monoclinic Br2ClOTa (C2/m) was studied in r2SCAN with spin–orbit coupling, where its r2SCAN gap with the coupling equals 2.62 eV.

Within DFT-HSE06, monoclinic BiCs3Te6Tm2 (C2/m) (remark: 4f levels left out) is found to have a theoretical band gap of 2.6 eV.

cubic Li3O3Sb (I-43m) was studied in DFT-r2SCAN, where its energy above hull equals 34 meV/atom, its cohesive energy equals 4.14 eV/atom, its density equals 4.01 g/cm³ and its formation energy with spin-orbit coupling equals -1.884 eV/atom.

orthorhombic Cl5CsMgRb2 (Immm) was studied in r2SCAN+rVV10, where its volume equals 31 Å³/atom.

tetragonal Cl6OsRb2 (I4/mmm) was studied in r2SCAN+rVV10, where its cohesive energy with spin-orbit coupling equals 3.47 eV/atom.

Within DFT-r2SCAN, tetragonal Mn2NbTi (P4/mmm) is found to have a reflectance (450 nm) of 59 %, a reflectance (550 nm) of 58 %, a reflectance (633 nm) of 55 % and a reflectance (650 nm) of 54 %.

Within r2SCAN+U, CsV4Se8O24Cl (I4) is found to have a magnetic moment of 0.1 μB/atom.

tetragonal Mg3Pt4Zr (P4/mmm) was studied in DFT-r2SCAN, where its nearest neighbours (Mg–Pt) equals 2.72 Å and its nearest neighbours (Zr–Pt) equals 2.88 Å.

Within DFT-r2SCAN, tetragonal Ge2LaMg6 (P4/mmm) is found to have a mean Bader charge (La) of 1.41 e, a mean Bader charge (Mg) of 0.55 e and a mean Bader charge (Ge) of -2.36 e.

Within r2SCAN with spin–orbit coupling, orthorhombic K2PdSe2 (Immm) is found to have a valence spin splitting of 0.00 meV, a valence spin splitting coefficient α of 0.00 eV Å, a conduction spin splitting of 0.00 meV and a conduction spin splitting coefficient α of 0.00 eV Å.

monoclinic La7Sn3 (C2/m) was studied in DFT-r2SCAN, where its interband ε2 (3 eV) equals 13 and its interband ε2 (5 eV) equals 7.4.

Within DFT-HSE06, Fe10OF19 (P1) is found to have a sizes of the largest moments within atomic spheres (Fe) of 3.87 μB and a sizes of the largest moments within atomic spheres (O) of 0.24 μB.